Calculated properties

OH-terminated a-MoO₃ (4.1 OH/nm²) as a model for molybdenum native oxide, MoO2Cl2 adsorbed on a full inhibitor layer of aniline (bound by aniline + OH* → C6H6N* + H2O; 2.7 per nm²), less one molecule per cell,, 1.46 nm² periodic slab model | transition-state theory on HSE06-D3(BJ)//r2SCAN+rVV10 (remark: not checked against measurements; a structure isn't fully relaxed; one patch of a glass that a learned potential made; with estimated vibrations) | Arrhenius activation energy of molecular desorption (400 °C): 1.13 eV | log10 of the rate constant of molecular desorption in s⁻¹ (250 °C): 6.4 | log10 of the rate constant of molecular desorption in s⁻¹ (400 °C): 8.9 | log10 of the rate constant of molecular desorption in s⁻¹ (550 °C): 10.4
a-SiO₂ (4.1 OH/nm²), 1-octanethiol adsorbed, 2.90 nm² periodic slab model | transition-state theory on ωB97M-V//r2SCAN+rVV10 (remark: not checked against measurements; one patch of a glass that a learned potential made; the slab has a lower form) | Arrhenius activation energy of molecular desorption (250 °C): 0.93 eV | log10 of the rate constant of molecular desorption in s⁻¹ (150 °C): 7.3 | log10 of the rate constant of molecular desorption in s⁻¹ (250 °C): 9.4 | log10 of the rate constant of molecular desorption in s⁻¹ (350 °C): 10.9 | log10 of the rate constant of molecular desorption in s⁻¹ (450 °C): 11.9